low-density non-crystalline InGaZnO4 (mass density 5.53 g/cm³), H atom (of a hydroxyl; nearest O at 0.995 and 1.77 Å; its O has Zn at 1.94 Å (which has 4 O), Zn at 2.12 Å (4 O), In at 2.32 Å (5 O)) at interstitial H (charge -1; as a hydroxyl; nearest metals Zn at 2.3 Å, Zn at 2.4 Å, Ga at 3.0 Å, In at 3.0 Å and Zn at 3.0 Å); HSE06 on r²SCAN geometries (remark: such values missed their lab check, which had only other elements; a learned potential made the glass; metals trap two of the electrons, and in HSE06 such forms are almost never as stable as charge +1; includes a lasting rearrangement of the glass); quadrupole coupling C_Q of ²H: 0.213 MHz; field-gradient asymmetry η: 0.07